Compound & Space group & System & Theory & Result & experiment \\
\hline
PtHg4 & Im-3m & Mg substituting for Hg, 12.5% Mg & r²SCAN & cell parameter a 6.272 Å; ⟨d$_{NN}$⟩ (dopant site, 2-fold coordination) 2.608 Å; ΔV/V (per-atom volumes) -1.603 % & - \\
GeSi$_{5}$N$_{8}$ & #6 & $\mathrm{C_{N}}$ defect (site 8 of 8), 1 of 24 replaced & HSE06 & computed widest band gap in the vicinity of the Fermi level 3.041 eV; computed HOMO-LUMO gap 2.195 eV; total magnetization of the cell 1 μB; maximum spin magnetic moment on a single atom 0.402 μB & - \\
GeSi$_{3}$ & #26 & - & LDA & computed smallest valence-to-conduction band gap at the same k-point 0.434 eV & - \\
In$_{2}$Te$_{3}$ & #166 & - & LDA & D(E) averaged from about 0.2 eV below to about 0.2 eV above E$_{F}$ 0.289 states/eV per atom & - \\
GaInAsSb & #160 & (11-20) surface, 6.6 Å slab & PBEsol & surface energy γ 0.48 J/m² & - \\
rock-salt HfN & #225 & (001) surface, 13.5 Å slab & LDA (VWN) & D(E) averaged from about 0.2 eV below to about 0.2 eV above E$_{F}$ 0.273 states/eV per atom & - \\
InBNAs & #160 & (11-20) surface, 5.2 Å slab & PBEsol & E$_{vac}$ − E$_{F}$ 4.77 eV & - \\
CoNiSi2 & Pmc21 & Sn substituting for Si (next to 4 Co, 2 Ni and 2 Si), 1 in 16 & LDA & D(E) averaged from about 0.4 eV below to about 0.4 eV above E$_{F}$ 0.339 states/eV per atom & - \\
Ge$_{2}$SeTe & #11 & freestanding sheet, 1 layer thick & rev-vdW-DF2 & electron affinity 3.87 eV & - \\
LiZnPS$_{4}$ & #82 & (100) surface, 8.6 Å slab & HSE06@PBE & ionization potential (IP) 7.01 eV & - \\
anatase-type ZrO$_{2}$ & - & - & r²SCAN & computed band gap 4.50 eV & ZrO2 (phase not stated): band gap = 5.8 eV (indirect) \\
AuGa & #62 & (001) surface, 6.3 Å slab & r²SCAN & surface energy γ 0.87 J/m² & - \\
HfMoS3Te & P3m1 & - & rev-vdW-DF2 & cell parameter a 3.439 Å; c 12.55 Å & - \\
Ni$_{2}$AuSn & #225 & (110) surface, 4.3 Å slab & SevenNet-0 (machine-learned potential) & surface energy γ 1.03 J/m² & - \\
Zn$_{2}$NCl & #33 & - & MACE-MPA-0 (machine-learned potential) & cell volume per atom 17.7 A^3/atom & - \\
NiCu$_{6}$ & #12 & (100) surface, 8.4 Å slab & PBE & surface energy γ 1.49 J/m² & - \\